formula & system & method & remark & core-level Ti 2p binding-energy shift (relative to the same atom without the defect) [eV] \\
\hline
amorphous HfO2 between TiN(001) electrodes & Ti atom (bonded to 1 O at 2.05 Å and 5 N at 2.08 to 2.12 Å; bonded to the added O; 2.1 Å into the electrode from the electrode's outer plane) at O on N's site (in the electrode's outer plane) in a stack & r²SCAN ΔSCF & atoms' shifts narrowly missed their lab check; one small model of the interface; the stack has a lower, rebuilt form & 0.13 \\